Within r2SCAN meta-GGA, Al1 B1 Ga1 P3 [P3m1, trigonal] (+1.5% (0001) biaxial strain, out-of-plane dimension fixed) is found to have a mean nearest-neighbour distance of 2.187 angstrom, a shortest P nearest-neighbour distance of 1.978 angstrom and a longest P bond length in the first coordination shell of 2.358 angstrom.